Calculated properties

Q: What does r²SCAN+rVV10 give for a loss peak (mostly the O-H stretch of OH bonded to Si) in the infrared difference spectrum (after less before, reacting groups only, field normal to the surface, 20 cm-1 line width) of the step O-H* + SiH2I2 → O-SiH2I* + HI on Q³ α-cristobalite SiO₂(101) surface (4.9 SiOH nm⁻²) (lateral cell size 1.6 nm²) (remark: not checked against measurements; the product may have lower forms)?
A: The per-cell reduction in infrared intensity I_IR, from peak height as a single-line equivalent is 8.9 km/mol.